{"formula": "Si(110) with a monolayer of H (one on each outermost Si atom)", "case": "etch step (*Si)(*SiH)2SiH + HCl(g) → (*Si)(*SiH)SiHCl + *SiH2 (HCl breaking the Si-Si chain bond), 1.25 nm² surface cell", "xc": "r2SCAN+rVV10", "change in the cell's outward dipole (at the transition state, from the surface before the step) [e Å]": -0.58, "Hirshfeld charge of the reacting Cl atom (at the transition state) [e]": -0.27, "Hirshfeld charge of the reacting H atom (at the transition state) [e]": -0.03, "change in the cell's outward dipole (with the products adsorbed, from the surface before the step) [e Å]": -0.13}
{"formula": "(101)-oriented α-cristobalite SiO2 with 4.9 single surface silanol groups per square nanometer", "case": "etch step (*O)2SiF2 + H2O(g) + H2O(g) → (*O)SiF2(OH) + *OH + H2O(g) (H2O breaking the Si-O back bond, with a second H2O as the proton's relay; once the site has reacted with 1 HF), 1.63 nm² surface cell", "xc": "r2SCAN+rVV10", "change in the cell's outward dipole (after the step, with any gaseous product gone, from the surface before the step) [e Å]": 0.20}
{"formula": "β-Si3N4(0001) (OH: 6.0 nm⁻², NH: 6.0 nm⁻²)", "case": "etch step (*N)2(*NH)Si(OH) + HF(g) + H2O(g) → (*N)(*NH)SiF(OH) + *NH + H2O(g) (HF breaking the Si-N back bond (to *N), with H2O as the proton's relay), 1.50 nm² surface cell", "xc": "r2SCAN+rVV10", "remark": "the surface is metastable, as it has a lower form", "change in the cell's outward dipole (after the step, with any gaseous product gone, from the surface before the step) [e Å]": 0.18}